First-principles data

tetragonal WRu8 (I4/mmm, No. 139) by HISS -> calculated band gap 0.0 eV
Mo2Sn2C (P63/mmc) by BEEF-vdW -> DOS within ~0.2 eV of E_F 0.561 states/eV per atom
tetragonal Fe5GaIn2 (P4/mmm, No. 123) by PBEsol+DMFT -> long-time d-shell moment in the paramagnet (maximum over sites) 2.658 Bohr magnetons, maximum equal-time d-shell moment 2.833 Bohr magnetons
tetragonal Ag8Ge (I4/mmm, No. 139) by SOGGA11 -> enthalpy of formation 0.0 eV per atom
Mg4In4Ge (Cm) by PBEsol -> enthalpy of formation -0.1 eV per atom
Zr2TiCo2Si3 (Cmc21), +2% biaxial strain in the (001) plane, other dimensions held by WC -> calculated band gap 0.0 eV
orthorhombic Pb2Al2O5 (Immm, No. 71) by HSE06 -> calculated minimum direct band gap 3.235 eV
rhombohedral Mn2InTaO6 (R3, No. 146) by PBEsol+DMFT -> long-time d-shell moment in the paramagnet (maximum over sites) 4.835 Bohr magnetons, maximum equal-time d-shell moment 4.852 Bohr magnetons
Cs2NiBr5 (P4/mmm) by HISS -> net magnetic moment μ 0.0 μB per atom
Cu4Al4Se7S (Imm2) by PET-MAD-S 1.6 (machine-learned potential) -> Hill shear modulus 29.20 GPa, Hill-averaged Young's modulus 76.82 GPa, polycrystalline Poisson's ratio ν (Hill average) 0.315, speed of sound (longitudinal, polycrystalline) 4.825 km s⁻¹, polycrystalline shear wave velocity 2.506 km s⁻¹, Debye temperature from elastic wave velocities 302.0 K
orthorhombic Li7Cu (Pmmm, No. 47) by PBEsol -> DOS within ~0.2 eV of E_F 0.420 states/eV per atom, total energy with respect to the Cmmm structure 6.97 meV per atom
trigonal Na2Ta2Se3S (P3m1, No. 156), (0001) in-plane biaxial strain of +2%, no out-of-plane cell relaxation by HSE06 -> calculated minimum direct band gap 1.277 eV, hole effective mass (harmonic mean over directions) 0.601 m_e, strain energy E_s 9.210 meV per atom, mean in-plane normal stress in the tension-positive convention 3.838 GPa
Cs2InCl5 (P4/mmm) by PBEsol+SOC -> calculated minimum direct band gap 3.014 eV
orthorhombic InSc3N4 (Imm2, No. 44) by GAM -> enthalpy of formation -0.8 eV per atom
monoclinic C8H8Br4 (P2_1/c, No. 14), pressurized to 1 GPa by DD-PBE0 -> calculated minimum direct band gap 5.605 eV
trigonal W2SnSe4Te2 (P3m1, No. 156) by rVV10 -> DOS within ~0.2 eV of E_F 0.319 states/eV per atom